First-principles data

Crystal & Space group & Case & Functional & Remark & Result \\
\hline
theta-Al2O3 & C2/m & F on O's site next to N on O's site, charge +1, spin 1/2, on the O site with 3 Al at a mean 1.83 Å and the O site with 3 Al at a mean 1.79 Å, about C1 symmetry, nucleus: N with 3 Al at 1.83 to 1.88 Å, part of the defect and with the most spin & r²SCAN on HSE06 geometries & - & C_Q(¹⁴N) 5.45 MHz; local spin population from Voronoi analysis 0.840 electrons \\
wurtzite AlN & - & aluminum-site cobalt (Co_Al), charge 0, spin 2, about Cs symmetry, nucleus: N with 3 Al at 1.88 to 1.91 Å and 1 Co at 1.93 Å, 1.93 Å from the atom with the most spin, mean of 3 alike & r²SCAN on HSE06 geometries & - & C_Q(¹⁴N) 0.70 MHz; local spin population from Voronoi analysis 0.219 electrons \\
wurtzite GaN & P63mc & Ge on Ga's site next to Li on Ga's site, charge 0, spin 1/2, about Cs symmetry, nucleus: N with 4 Ga at 1.95 Å, 2.99 Å from the atom with the most spin & r²SCAN on HSE06 geometries & - & C_Q(¹⁴N) 0.31 MHz; local spin population from Voronoi analysis 0.051 electrons \\
β-Si3N4 & P63/m & interstitial iridium (Ir_i), charge +2, spin 1/2, about Ci symmetry, nucleus: N with 3 Si at 1.78 to 1.81 Å and 1 Ir at 2.26 Å, 2.26 Å from the atom with the most spin, mean of 2 alike & r²SCAN on HSE06 geometries & - & C_Q(¹⁴N) 0.88 MHz; local spin population from Voronoi analysis 0.001 electrons \\
h-BN & P63/mmc & Mg on B's site next to interstitial H, at the measured lattice, charge -1, spin 1/2, about Cs symmetry, nucleus: N with 1 H at 1.02 Å, 2 B at 1.44 Å and 1 Mg at 2.17 Å, 3.69 Å from the atom with the most spin & r²SCAN on HSE06 geometries & this charge is never the stable one & C_Q(¹⁴N) -1.59 MHz; local spin population from Voronoi analysis 0.029 electrons \\
monoclinic HfO2 & P21/c & Zr on Hf's site next to interstitial N, charge 0, spin 1/2, about C1 symmetry, nucleus: N with 1 O at 1.38 Å, 2 Hf at 2.18 to 2.21 Å and 1 Zr at 2.73 Å, part of the defect and with the most spin & r²SCAN on HSE06 geometries & this charge is never the stable one & C_Q(¹⁴N) -6.19 MHz; local spin population from Voronoi analysis 0.681 electrons \\
sinoite (Si2N2O) & - & silicon-site manganese (Mn_Si), charge -1, spin 2, about C1 symmetry, nucleus: N with 2 Si at 1.67 Å and 1 Mn at 1.96 Å, 1.96 Å from the atom with the most spin & r²SCAN on HSE06 geometries & - & C_Q(¹⁴N) -1.35 MHz; local spin population from Voronoi analysis 0.087 electrons \\
cubic diamond (C) & - & substitutional silicon adjacent to substitutional nitrogen (Si_C–N_C), charge 0, spin 1/2, about Cs symmetry, nucleus: N with 2 C at 1.44 Å and 1 Si at 1.65 Å, part of the defect, 2.04 Å from the atom with the most spin & DD-PBE0 on HSE06 geometries & the sign means little, as η is near 1 & C_Q(¹⁴N) -4.02 MHz \\